Formula, Symmetry, Case, Functional, Remark, Result, experimental value
α-zinc orthovanadate, -, -, HSE06 hybrid DFT, -, formation energy from the elements -2.02 eV/atom, -
orthorhombic AuIn₃SnSb, Pmm2, "substitutional germanium impurity at the tin site (Ge_Sn), 1 out of 4", HSE06 hybrid DFT, -, ΔE_sub 0.16 eV, -
Li2BaGeO4, I-42m, "(100) surface, 13.4 Å film", DFT (PBEsol), -, E_vac − E_VBM 5.93 eV, -
orthorhombic CaGa₂Al, Pnma, "(001) facet, 16.7 Å thick film", BEEF-vdW, doubtful: it includes the strain energy of another functional's geometry, surface energy per unit area 0.86 J m-2, -
monoclinic NbWMo₂Se₈, Cm, -, optB88-vdW, -, electronic DOS in a window of about ±0.4 eV centered on the Fermi energy 0.340 states/eV per atom, -
ZrSnS₄, -, "neutral tin-on-zirconium antisite defect (Sn_Zr) in a sheet, supercell size: 36 atoms", optPBE-vdW, -, CBM depth below vacuum 5.69 eV, -
KPdH, Cmcm, "(100) surface, 13.6 Å film", DFT (PBEsol), -, CBM depth below vacuum 2.72 eV, -
tetragonal Sc₄CuAuAg₆, I4mm, -, HSEsol, -, computed electronic band gap 0.00 eV, -
cubic NiSi₂ (nickel disilicide), Fm3̄m, "substitutional magnesium impurity at the silicon site (Mg_Si), 1 out of 32", HSE06 hybrid DFT, doubtful, ΔE_sub -0.56 eV, -
rhombohedral RbPt₂Se₃, R3̄m, "substitutional sulfur impurity at the selenium site (S_Se), 1 out of 12", optPBE-vdW, -, computed largest gap near E_F 0.980 eV; computed E_LUMO − E_HOMO 0.980 eV, -
Bi2Te2Se, P21/m, -, DFT-LDA, -, computed electronic band gap 0.29 eV, Bi2Te2Se (R-3m): band gap 0.3 eV (n-type)
tetragonal La₁₂AgAl₃, P4/mmm, "substitutional cadmium impurity at the aluminum site (Cd_Al) (site 2 of 2), 1 out of 6", r²SCAN+SOC, doubtful: it includes the strain energy of another functional's geometry, ΔE_sub 0.30 eV, -
rhombohedral Pd₅Ni, R32, "(101̄0) facet, 6.7 Å thick film", vdW-DF2, -, net spin moment 0.45 μ_B/atom, -
orthorhombic ordered Ga₀.₇₅Al₀.₂₅P₀.₅Sb₀.₅, Pmm2, -, HSE06 hybrid DFT, -, formation energy from the elements -0.34 eV/atom, -
In2Al6As6BiSb, Cm, -, r2SCAN meta-GGA, -, "directional harmonic mean hole mass ⟨1/m_h*⟩⁻¹ 0.199 mₑ; energy of mixing ΔE_mix (reference states: InAl₃As₃Sb and InAl₃As₃Bi, both in space group P3m1) 0.153 meV/atom", -
rhombohedral HgZn₂S₂Se, R3m, "neutral sulfur vacancy (V_S) (next to 1 Hg and 3 Zn), supercell size: 24 atoms", DSH, -, computed largest gap near E_F 1.493 eV; computed E_LUMO − E_HOMO 1.493 eV, -
2H-molybdenum ditelluride, P6₃/mmc, "substitutional lead impurity at the molybdenum site (Pb_Mo), 1 out of 8", r²SCAN+rVV10, -, cell length a 3.610 Å; c-axis lattice parameter 14.22 Å; average bond length at the dopant site (6 nearest neighbors) 3.014 Å; change in average atomic volume 4.224 %, -
tetragonal Ca₂Pt₄AgGa₃, P4̄m2, "substitutional aluminum impurity at the gallium site (Al_Ga) (5-fold site), 1 out of 12", r2SCAN meta-GGA, -, cell length a 4.114 Å; c-axis lattice parameter 11.16 Å; average bond length at the dopant site (5 nearest neighbors) 2.461 Å; change in average atomic volume -0.023 %, -
SrPdMnGe2, I-4m2, "(100) surface, 8.5 Å film", r2SCAN meta-GGA, -, electronic DOS in a window of about ±0.2 eV centered on the Fermi energy 0.391 states/eV per atom; degree of spin polarisation around E_F 31.29 %; highest spin moment of any atom 3.808 Bohr magnetons, -
WMoSSe3, P21/m, -, HSE06+D3(BJ), -, computed largest gap near E_F 1.384 eV; computed E_LUMO − E_HOMO 1.384 eV, -
Ti2Ta2C3, C2/m, -, r2SCAN meta-GGA, -, electronic DOS in a window of about ±0.2 eV centered on the Fermi energy 0.309 states/eV per atom, -
As2SSe2, R-3m, "sheet, 1 layer", HSE06+D3, -, CBM depth below vacuum 4.30 eV, -
rhombohedral CsCrTe₂, R3̄m, "(112̄0) facet, 6.2 Å thick film", HSE06 hybrid DFT, doubtful: it includes the strain energy of another functional's geometry, surface energy per unit area 0.29 J m-2, -
cubic MnRhPtAl, F4̄3m, "(110) facet, 6.4 Å thick film", r2SCAN meta-GGA, -, surface energy per unit area 1.80 J m-2, -